Calculated properties

| Formula | Symmetry | Functional | Result |
|---|---|---|---|
| Ba3ZnGa2 | Cmmm | r²SCAN | plasma frequency 3.95 eV; root mean square (RMS) electron velocity on the Fermi surface 5.20 ×10⁵ m/s; electrical resistivity times electron MFP 17.8 ×10⁻¹⁶ Ω m²; ωp,min 3.47 eV; maximum Drude plasma frequency 4.38 eV; ρλ along the most favorable axis 14.5 ×10⁻¹⁶ Ω m² |
| Y2NiAg | Amm2 | r²SCAN | plasma frequency 3.97 eV; root mean square (RMS) electron velocity on the Fermi surface 4.86 ×10⁵ m/s; electrical resistivity times electron MFP 15.9 ×10⁻¹⁶ Ω m²; ωp,min 3.15 eV; maximum Drude plasma frequency 4.54 eV; ρλ along the most favorable axis 12.4 ×10⁻¹⁶ Ω m² |
| ZrMoMn | Imma | r²SCAN | plasma frequency 3.19 eV; root mean square (RMS) electron velocity on the Fermi surface 3.10 ×10⁵ m/s; electrical resistivity times electron MFP 15.8 ×10⁻¹⁶ Ω m²; ωp,min 2.33 eV; maximum Drude plasma frequency 3.65 eV; ρλ along the most favorable axis 12.5 ×10⁻¹⁶ Ω m² |
| Fe3ZnC | R-3m | r²SCAN | plasma frequency 2.69 eV; root mean square (RMS) electron velocity on the Fermi surface 3.09 ×10⁵ m/s; electrical resistivity times electron MFP 22.0 ×10⁻¹⁶ Ω m²; ωp,min 2.69 eV; maximum Drude plasma frequency 2.69 eV; ρλ along the most favorable axis 21.8 ×10⁻¹⁶ Ω m² |
| LaNiAl5 | P4/mmm | r²SCAN | plasma frequency 4.99 eV; root mean square (RMS) electron velocity on the Fermi surface 6.85 ×10⁵ m/s; electrical resistivity times electron MFP 15.0 ×10⁻¹⁶ Ω m²; ωp,min 3.51 eV; maximum Drude plasma frequency 5.58 eV; ρλ along the most favorable axis 12.6 ×10⁻¹⁶ Ω m² |
| SrFe2Al9 | P6/mmm | r²SCAN | plasma frequency 2.50 eV; root mean square (RMS) electron velocity on the Fermi surface 3.19 ×10⁵ m/s; electrical resistivity times electron MFP 29.5 ×10⁻¹⁶ Ω m²; ωp,min 2.04 eV; maximum Drude plasma frequency 2.71 eV; ρλ along the most favorable axis 26.9 ×10⁻¹⁶ Ω m² |
| Ba3BiO6 | P21/c | r²SCAN | plasma frequency 0.72 eV; root mean square (RMS) electron velocity on the Fermi surface 1.02 ×10⁵ m/s; electrical resistivity times electron MFP 105 ×10⁻¹⁶ Ω m²; ωp,min 0.60 eV; maximum Drude plasma frequency 0.82 eV; ρλ along the most favorable axis 92.9 ×10⁻¹⁶ Ω m² |
| Sc2Ta4Sn3C3 | C2/c | r²SCAN | plasma frequency 3.55 eV; root mean square (RMS) electron velocity on the Fermi surface 4.31 ×10⁵ m/s; electrical resistivity times electron MFP 18.6 ×10⁻¹⁶ Ω m²; ωp,min 2.23 eV; maximum Drude plasma frequency 4.07 eV; ρλ along the most favorable axis 14.9 ×10⁻¹⁶ Ω m² |
| Co2Ge | Pnma | r²SCAN | plasma frequency 3.25 eV; root mean square (RMS) electron velocity on the Fermi surface 2.84 ×10⁵ m/s; electrical resistivity times electron MFP 15.7 ×10⁻¹⁶ Ω m²; ωp,min 2.81 eV; maximum Drude plasma frequency 3.74 eV; ρλ along the most favorable axis 11.7 ×10⁻¹⁶ Ω m² |
| Sc2Co3Si | R-3m | r²SCAN | plasma frequency 3.54 eV; root mean square (RMS) electron velocity on the Fermi surface 3.47 ×10⁵ m/s; electrical resistivity times electron MFP 16.7 ×10⁻¹⁶ Ω m²; ωp,min 2.98 eV; maximum Drude plasma frequency 4.45 eV; ρλ along the most favorable axis 12.4 ×10⁻¹⁶ Ω m² |
| Sc3Mg2In3 | Immm | r²SCAN | plasma frequency 2.73 eV; root mean square (RMS) electron velocity on the Fermi surface 3.48 ×10⁵ m/s; electrical resistivity times electron MFP 24.3 ×10⁻¹⁶ Ω m²; ωp,min 2.50 eV; maximum Drude plasma frequency 3.12 eV; ρλ along the most favorable axis 18.1 ×10⁻¹⁶ Ω m² |
| Co3NiAlGe3 | R3 | r²SCAN | plasma frequency 1.04 eV; root mean square (RMS) electron velocity on the Fermi surface 1.92 ×10⁵ m/s; electrical resistivity times electron MFP 90.7 ×10⁻¹⁶ Ω m²; ωp,min 0.76 eV; maximum Drude plasma frequency 1.15 eV; ρλ along the most favorable axis 75.2 ×10⁻¹⁶ Ω m² |
| ScNiPdGa | F-43m | r²SCAN | plasma frequency 5.67 eV; root mean square (RMS) electron velocity on the Fermi surface 5.89 ×10⁵ m/s; electrical resistivity times electron MFP 9.16 ×10⁻¹⁶ Ω m² |
| ScMnAl | Amm2 | r²SCAN | plasma frequency 1.88 eV; root mean square (RMS) electron velocity on the Fermi surface 1.98 ×10⁵ m/s; electrical resistivity times electron MFP 30.7 ×10⁻¹⁶ Ω m²; ωp,min 1.50 eV; maximum Drude plasma frequency 2.13 eV; ρλ along the most favorable axis 25.3 ×10⁻¹⁶ Ω m² |
| HoNi4Au | F-43m | r²SCAN | plasma frequency 3.15 eV; root mean square (RMS) electron velocity on the Fermi surface 2.39 ×10⁵ m/s; electrical resistivity times electron MFP 15.0 ×10⁻¹⁶ Ω m²; current spin polarization -6 % |
| MgSc2Hf3N6 | C2/m | r²SCAN | plasma frequency 5.32 eV; root mean square (RMS) electron velocity on the Fermi surface 8.23 ×10⁵ m/s; electrical resistivity times electron MFP 14.7 ×10⁻¹⁶ Ω m²; ωp,min 5.14 eV; maximum Drude plasma frequency 5.59 eV; ρλ along the most favorable axis 13.4 ×10⁻¹⁶ Ω m² |
| Ni2FeSe3 | P21/m | r2SCAN+rVV10 | plasma frequency 2.38 eV; root mean square (RMS) electron velocity on the Fermi surface 2.64 ×10⁵ m/s; electrical resistivity times electron MFP 24.5 ×10⁻¹⁶ Ω m²; ωp,min 1.49 eV; maximum Drude plasma frequency 3.28 eV; ρλ along the most favorable axis 13.7 ×10⁻¹⁶ Ω m² |
| AgAuZn4 | F-43m | r²SCAN | plasma frequency 6.05 eV; root mean square (RMS) electron velocity on the Fermi surface 11.5 ×10⁵ m/s; electrical resistivity times electron MFP 15.8 ×10⁻¹⁶ Ω m² |
| Zr4FePt | P4/mcc | r²SCAN | plasma frequency 2.44 eV; root mean square (RMS) electron velocity on the Fermi surface 1.87 ×10⁵ m/s; electrical resistivity times electron MFP 17.8 ×10⁻¹⁶ Ω m²; ωp,min 2.38 eV; maximum Drude plasma frequency 2.46 eV; ρλ along the most favorable axis 17.2 ×10⁻¹⁶ Ω m² |
| Ti2PtAgAl2 | P-6m2 | r²SCAN | plasma frequency 3.64 eV; root mean square (RMS) electron velocity on the Fermi surface 4.29 ×10⁵ m/s; electrical resistivity times electron MFP 17.1 ×10⁻¹⁶ Ω m²; ωp,min 3.04 eV; maximum Drude plasma frequency 4.60 eV; ρλ along the most favorable axis 11.4 ×10⁻¹⁶ Ω m² |
| Ba5Ga3Al2Sn | P-6m2 | r²SCAN | plasma frequency 1.90 eV; root mean square (RMS) electron velocity on the Fermi surface 3.32 ×10⁵ m/s; electrical resistivity times electron MFP 48.8 ×10⁻¹⁶ Ω m²; ωp,min 1.53 eV; maximum Drude plasma frequency 2.47 eV; ρλ along the most favorable axis 33.0 ×10⁻¹⁶ Ω m² |
| Sc3CO2 | Immm | r²SCAN | plasma frequency 4.78 eV; root mean square (RMS) electron velocity on the Fermi surface 6.76 ×10⁵ m/s; electrical resistivity times electron MFP 14.9 ×10⁻¹⁶ Ω m²; ωp,min 4.40 eV; maximum Drude plasma frequency 5.20 eV; ρλ along the most favorable axis 13.1 ×10⁻¹⁶ Ω m² |
| Mg5Zn6 | Cmmm | r²SCAN | plasma frequency 6.55 eV; root mean square (RMS) electron velocity on the Fermi surface 10.5 ×10⁵ m/s; electrical resistivity times electron MFP 12.7 ×10⁻¹⁶ Ω m²; ωp,min 5.46 eV; maximum Drude plasma frequency 7.17 eV; ρλ along the most favorable axis 10.6 ×10⁻¹⁶ Ω m² |
| TaRhSi | P21/m | r²SCAN | plasma frequency 1.94 eV; root mean square (RMS) electron velocity on the Fermi surface 2.57 ×10⁵ m/s; electrical resistivity times electron MFP 37.2 ×10⁻¹⁶ Ω m²; ωp,min 1.30 eV; maximum Drude plasma frequency 2.72 eV; ρλ along the most favorable axis 20.9 ×10⁻¹⁶ Ω m² |
| Li3MnPtO6 | C2 | r²SCAN | plasma frequency 0.56 eV; root mean square (RMS) electron velocity on the Fermi surface 1.04 ×10⁵ m/s; electrical resistivity times electron MFP 169 ×10⁻¹⁶ Ω m²; ωp,min 0.51 eV; maximum Drude plasma frequency 0.65 eV; ρλ along the most favorable axis 130 ×10⁻¹⁶ Ω m² |
| Mg6Pt5Cu | P2/m | r²SCAN | plasma frequency 5.89 eV; root mean square (RMS) electron velocity on the Fermi surface 9.37 ×10⁵ m/s; electrical resistivity times electron MFP 14.4 ×10⁻¹⁶ Ω m²; ωp,min 5.06 eV; maximum Drude plasma frequency 6.73 eV; ρλ along the most favorable axis 11.5 ×10⁻¹⁶ Ω m² |
| Sc4W2In3C3 | C2/c | r²SCAN | plasma frequency 2.94 eV; root mean square (RMS) electron velocity on the Fermi surface 4.21 ×10⁵ m/s; electrical resistivity times electron MFP 26.0 ×10⁻¹⁶ Ω m²; ωp,min 1.30 eV; maximum Drude plasma frequency 3.51 eV; ρλ along the most favorable axis 18.4 ×10⁻¹⁶ Ω m² |
| AgAu6 | P4/mmm | r²SCAN | plasma frequency 5.82 eV; root mean square (RMS) electron velocity on the Fermi surface 11.1 ×10⁵ m/s; electrical resistivity times electron MFP 17.2 ×10⁻¹⁶ Ω m²; ωp,min 5.61 eV; maximum Drude plasma frequency 5.92 eV; ρλ along the most favorable axis 17.1 ×10⁻¹⁶ Ω m² |
| La5Ni2Sn | I4/mcm | r²SCAN | plasma frequency 2.17 eV; root mean square (RMS) electron velocity on the Fermi surface 2.39 ×10⁵ m/s; electrical resistivity times electron MFP 27.3 ×10⁻¹⁶ Ω m²; ωp,min 1.88 eV; maximum Drude plasma frequency 2.29 eV; ρλ along the most favorable axis 24.9 ×10⁻¹⁶ Ω m² |
| La3RuGa2 | Pnma | r²SCAN | plasma frequency 1.90 eV; root mean square (RMS) electron velocity on the Fermi surface 1.94 ×10⁵ m/s; electrical resistivity times electron MFP 28.3 ×10⁻¹⁶ Ω m²; ωp,min 1.70 eV; maximum Drude plasma frequency 2.16 eV; ρλ along the most favorable axis 22.6 ×10⁻¹⁶ Ω m² |
| Nb2Co2Pd | P4/mbm | r²SCAN | plasma frequency 2.83 eV; root mean square (RMS) electron velocity on the Fermi surface 2.79 ×10⁵ m/s; electrical resistivity times electron MFP 18.9 ×10⁻¹⁶ Ω m²; ωp,min 2.48 eV; maximum Drude plasma frequency 3.42 eV; ρλ along the most favorable axis 15.1 ×10⁻¹⁶ Ω m² |
| Mg7Bi3N2 | Cmmm | r2SCAN+rVV10 | plasma frequency 3.15 eV; root mean square (RMS) electron velocity on the Fermi surface 4.98 ×10⁵ m/s; electrical resistivity times electron MFP 26.0 ×10⁻¹⁶ Ω m²; ωp,min 2.98 eV; maximum Drude plasma frequency 3.26 eV; ρλ along the most favorable axis 24.6 ×10⁻¹⁶ Ω m² |